formula & system & functional & remark & ¹⁷O quadrupolar coupling constant C_Q [MHz] & asymmetry η$_{Q}$ of the quadrupole coupling tensor \\
\hline
InGaZnO$_{4}$ in the amorphous phase & O atom (bonded to 2 In and 2 Zn; 2.74 Å from the defect) at an O vacancy holding two H (charge 0; as two H on metals; the missing O was bonded to 3 In and 1 Ga; nearest metals Ga at 1.7 Å, In at 2.1 Å, In at 2.3 Å, In at 2.6 Å and Zn at 3.4 Å) & r2SCAN & such values missed their lab check; a learned potential made the glass & 3.56 & 0.35 \\